Computed values

HSE06 gives Si substituting for Ga (site 3 of 3) in In2Ga3Al2N7 (Cm) (11.1% Si) a calculated maximum bandgap in the neighbourhood of the Fermi energy of 2.186 eV and a calculated HOMO-LUMO gap of 0.000 eV.

HISS+SOC gives the (100) tetragonal MgIrZn2 surface (I4/mmm) (7.6 Å film) a calculated band gap of 0.00 eV.

r²SCAN predicts that Pb7Ga2 (P-31m) has a DOS within ~0.4 eV of EF of 0.466 states/eV per atom.

PBEsol gives a neutral Hf interstitial in hexagonal CaHf3N4 (P6_3/mmc) (48-atom cell, from the pure elements) a defect formation energy of 6.82 eV.

vdW-DF-cx gives a slab cut parallel to the (110) plane of Zr4NS (about 8 Å thick ({100} on the underlying tetragonal axes), with Te for the outermost S) a DOS within ~0.2 eV of EF of 0.754 states/eV per atom.

HSE06 predicts that a neutral Pm vacancy in Pm2O3 (P-3m1) (30-atom cell, Pm-rich) (remark: doubtful: it includes the strain energy of another functional's geometry) has a defect formation energy of 13.80 eV.

SevenNet-l3i5 (machine-learned potential) predicts that a neutral Al vacancy in La6YAl (P4/mmm) (32-atom cell, from the pure elements) has a defect formation energy of 1.10 eV.

vdW-DF-C09 gives the (110) tetragonal MnPdAl2 surface (P4/mmm) (8.0 Å film) a WF of 4.66 eV.

WC predicts that gamma-gadolinium(III) hydride has a DOS within ~0.4 eV of EF of 0.026 states/eV per atom and a max. atomic spin moment ms of 6.961 Bohr magnetons.

r²SCAN predicts that hexagonal Sb2Si3S9 (P6_3/m) has an enthalpy of formation of -0.49 eV per atom.

HISS predicts that the (001) monoclinic BaLa2SnO6 surface (P2_1/c) (17.4 Å film) has a calculated lowest direct bandgap of 4.413 eV.

r²SCAN predicts that the (11-20) trigonal Pb2SnSTe2 surface (P3m1) (6.6 Å film) has a calculated band gap of 0.78 eV.

r²SCAN gives the (001) surface of FeZn2 (Cmcm) (12.6 Å film) a WF of 4.71 eV.

r2SCAN+rVV10 gives a Ti-on-Cu substitution in delafossite LaCuO2 (R-3m) (1 in 8) (remark: doubtful: differences from other cells or methods may come from unequal k-meshes, smearings or other settings) a max. atomic spin moment ms of 1.211 Bohr magnetons.

r²SCAN gives a neutral V-on-Ag antisite in AgVF6 (P42/mcm) (32-atom cell, from the pure elements) a defect formation energy of -4.67 eV.

r2SCAN+D3(BJ) gives the (110) surface of Sc6S5 (C2/m) (15.5 Å film) a DOS within ~0.2 eV of EF of 0.583 states/eV per atom.

PBEsol gives the (10-10) surface plane of trigonal potassium bismuth disulfide (KBiS2) (P-3m1) (7.0 Å film) a surface energy per unit area of 0.31 J/m2.

r2SCAN+D3(BJ) predicts that the (010) surface of K2PdF3Br (Amm2) (9.9 Å film) has a conduction band minimum below the vacuum level of 3.91 eV.

HSE06 predicts that a neutral Al vacancy (4-fold site) in tetragonal Sr2AuZn4Al3 (P-4m2) (40-atom cell, from the pure elements) (remark: doubtful: it includes the strain energy of another functional's geometry) has a defect formation energy of 0.94 eV.

r²SCAN predicts that K substituting for La (14-fold site) in La4YCu5 (P4/mmm) (12.5% K) has a DOS within ~0.4 eV of EF of 0.839 states/eV per atom.

HSE06 gives Zr substituting for Hf in HfTa2N (P4/nmm) (1 in 8) an energy of substitution of -0.23 eV.

HSE06 gives a sheet of LaTlI a calculated maximum bandgap in the neighbourhood of the Fermi energy of 0.705 eV and a calculated HOMO-LUMO gap of 0.705 eV.

PBEsol gives WC-type zirconium monotelluride a DOS within ~0.4 eV of EF of 0.250 states/eV per atom.

r²SCAN gives the (100) orthorhombic Pt2Cu surface (Cmcm) (5.6 Å film) a DOS within ~0.2 eV of EF of 1.266 states/eV per atom.

HISS predicts that tetragonal LiAgCl2 (I-42d) has a calculated maximum bandgap in the neighbourhood of the Fermi energy of 4.761 eV and a calculated HOMO-LUMO gap of 4.761 eV.

optPBE-vdW predicts that a sheet of Cu2MoSe4 (I-42m) (4 layers) has a conduction band minimum below the vacuum level of 4.49 eV.

HSE06 gives tetragonal Ta2Cr (I4/mmm) a DOS within ~0.4 eV of EF of 0.784 states/eV per atom.

MS-PBEl predicts that monoclinic Nb3WS8 (Cm) has a DOS within ~0.4 eV of EF of 0.544 states/eV per atom.

HISS gives the (11-20) hexagonal PtNi2Cu3 surface (P-6m2) (7.7 Å film) a DOS within ~0.2 eV of EF of 0.226 states/eV per atom, an electron spin polarization in an energy window around EF of 13.23 % and a max. atomic spin moment ms of 0.992 Bohr magnetons.

PBEsol predicts that tetragonal Ga3Al4P2As5 (I-4m2) has a lattice constant a of 3.969 Å and a length of lattice vector c of 39.17 Å.

PBEsol predicts that tetragonal SrCaZnN2 (I4mm) has a second-order elastic constant C44 of 24.43 GPa, a Hill-averaged Poisson ratio of 0.278, a longitudinal wave velocity of the polycrystalline aggregate of 5.565 km/s, a polycrystalline shear wave velocity of 3.085 km/s and an elastic-constant Debye temperature TD of 396.5 K.

HSE06 predicts that tetragonal PtRh2S4 (I4_1/amd) has a DOS within ~0.4 eV of EF of 0.408 states/eV per atom.